DFT results

Task: estimate the RPBE//r2SCAN+rVV10 result for the reaction Zr(CF3COO)* + F* + CF3COOH(g) → Zr(CF3COO)2* + HF(g) at a top Zr atom (originally bonded to 6 F) on β-ZrF4(100) slab (1.54 nm² slab cell) (remark: not checked against measurements).
Answer: ΔE_rxn for the ligand-uptake step 0.69 eV

Q: What does HSE06-D3(BJ)//r2SCAN+rVV10 give for the reaction ZrBr* + F* + HBr(g) → ZrBr2* + HF(g) at a top Zr atom (originally bonded to 6 F) on amorphous ZrF4 (1.39 nm² cell) (remark: not checked against measurements; one site of one small amorphous model)?
A: The ΔE_rxn for the ligand-uptake step is 0.44 eV.